DFT results

rubidium tetracyanoborate (No. 88) / r2SCAN shifted to the HSE06 gap / refractive index at long wavelengths: 1.55 / electronic permittivity: 2.39 / refractive index at 589 nm: 1.56 / birefringence at long wavelengths: 0.018 / birefringence at 589 nm: 0.019 / Abbe number: 50